Computed values

r2SCAN+U+rVV10 predicts that Co2HfSnO6 (P-3m1) has an E_f of -2.03 eV/atom. r2SCAN+U gives monoclinic SrZnNiO₃ (No. 11) a maximum local moment m_max of 1.67 μB, a magnetic polarization J of 0.00 T and an energy gain of the FM state over the most stable alternative spin configuration of -87 meV per magnetic atom.